Calculated properties

amorphous phase of In-Ga-Zn-O with 3:1:1 cation stoichiometry, O atom (bonded to 4 In; to 3 In without the defect; 3.55 Å from the defect) at interstitial H (charge -1; as a hydroxyl; nearest metals Zn at 2.5 Å, In at 2.6 Å, In at 2.6 Å, Ga at 2.6 Å and In at 2.9 Å) | DFT (r2SCAN) (remark: not checked against measurements; a learned potential made the glass; metals trap two of the electrons, and in HSE06 such forms are almost never as stable as charge +1; includes a lasting rearrangement of the glass; without the cell's charged background, about 0.2 eV higher per unit of positive charge; with the core hole its sign may differ) | initial-state O 1s core-level binding energy shift relative to the O average in the defect-free film: -0.06 eV | initial-state O 1s core-level binding energy shift relative to the same atom in the defect-free structure: 0.08 eV
(10-14) facet of CoCl2, reaction Co(N2H4)2* + 2 Cl* → Co vacancy + CoCl2(N2H4)2(g) at a top Co atom (originally bonded to 5 Cl), surface area of 1.49 nm² per cell | RPBE//r2SCAN+rVV10 (remark: not checked against measurements; another spin state is close in energy; its electronic state is in doubt) | E_des(etch product): 0.42 eV
cubic Y2O3 (space group Ia-3), Ca on Y's site next to a vacancy of O, charge 0, spin 1/2, on the Y site with 6 O at a mean 2.28 Å, about C1 symmetry, nucleus: Y with 5 O at 2.20 to 2.31 Å, 4.24 Å from the atom with the most spin | hybrid DFT (HSE06) | local spin population from Voronoi analysis: 0.226 electrons | s-projected spin magnetization within the atom's PAW sphere: 0.014 electrons | site-projected net spin of p character (PAW sphere): 0.034 electrons | d-orbital spin population in the atom's PAW sphere: 0.060 electrons | N_f↑ − N_f↓ in the atom's PAW sphere: 0.002 electrons
a-InGaZnO4 (6.9 OH/nm²), band of the O-H stretch of OH bonded to two Zn (one mode per cell) at the reacting site after the step O-H* + O-AlMe2* → (O)2AlMe* + CH4 (earlier: AlMe3 monomer binds at O-H and loses Me as CH4), in-plane cell area of 1.2 nm² | r2SCAN+rVV10 (remark: one small patch, and a learned potential made the glass; the product may have lower forms) | average length of the stretching bonds: 0.967 Å
BiSbTe3 (space group P2/m), Cd incorporated on the Bi sublattice (Cd_Bi), atomically ordered alloy | hybrid DFT (HSE06) (remark: this method missed its lab check) | upper limit of the stable charge-state range: 0.00 e | lower end of the stable charge-state range: -1 e
Ag segregated to the coincidence interface between Mo(110) and body-centered cubic Ta(110), one impurity atom per 0.63 nm², near-coincidence match of 9:8 surface cells, in-plane rotation 19.5°, misfit accommodated by straining the tantalum 1.1% and 1.1% | RPBE (remark: the same calculation in r2SCAN missed its lab check; an idealized interface, with no sites tried inside the Ta; an atom of the conductor has entered the other material) | Rice-Wang change in work of separation per solute atom, solute on the Ta fracture surface (negative if embrittling): -2.87 eV
Ru atom dissolved interstitially in amorphous GeO2, E_F halfway between the valence and conduction band edges | r2SCAN+rVV10 on r2SCAN geometries (remark: not checked against measurements; a learned potential made the glass; a higher charge may be more stable) | q of the most stable charge state: 1 e
InP, Se-H pair (Se_P–H_i), energetically preferred configuration in each charge state | hybrid DFT (HSE06) (remark: the pair may not be bound) | thermodynamic transition level ε(+2/0) relative to the valence band maximum at a hydrostatic volumetric strain of -1.5%: 0.774 eV | thermodynamic transition level ε(+2/0) relative to the valence band maximum at a hydrostatic volumetric strain of +1.5%: 0.862 eV | (+2/0) transition level above the valence band maximum under -2% biaxial (001) in-plane strain, for the lowest-energy orientation: 0.709 eV | (+2/0) transition level above the valence band maximum under +2% biaxial (001) in-plane strain, for the lowest-energy orientation: 0.759 eV | ε(+2/0) − E_VBM for the lowest-energy orientation under [110] uniaxial stress at -1% strain: 0.759 eV | ε(+2/0) − E_VBM for the lowest-energy orientation under [110] uniaxial stress at +1% strain: 0.808 eV
W substituting for Si at the (211) twin boundary in C11b WSi2, one antisite atom per 0.85 nm², at an Si site 2.0 Å from the boundary plane | DFT (r2SCAN) (remark: not checked against measurements) | E_seg relative to a substitutional site in bulk WSi2 (negative if bound): -1.44 eV
adsorbate-free Mo(110), band of the antisymmetric deformation of CH3 bonded to Ga (2 modes per cell) at the reacting site after the step GaMe3 → GaMe2* + Me*, in-plane cell area of 1.1 nm² | DFT (PBEsol) (remark: not checked against measurements; the product may have lower forms) | out-of-plane IR intensity per cell: 0.2 km/mol
interstitial H in amorphous Al-Sn-Zn-O with an Al:Sn:Zn atomic ratio of 1:2:4 | HISS (remark: a learned potential made the glass; not checked against measurements) | width (standard deviation) of the distribution of (+1/-1) transition levels over sites (charge -1 limited to the hydride form): 0.26 eV
Zr-doped InP (F-43m, 6.1×10²⁰ cm⁻³, 3.12% of In sites substituted), dopants neutral and periodically arranged, cell fixed at undoped r2SCAN+rVV10, Wyckoff site symmetry -42m, no SOC | TASK on r2SCAN geometries (remark: not checked against measurements; another form is close in energy, and other methods may prefer it) | computed mean position of the majority-spin Zr d level in the band gap with respect to the valence band top: 1.52 eV | computed bottom of the majority-spin Zr d level in the gap, above the valence band edge: 1.46 eV | computed E_top of the majority-spin Zr d gap level − E_VBM: 1.57 eV | filling of the majority-spin Zr d level in the gap: 100 % | zirconium share of the majority-spin Zr d band in the band gap: 66 %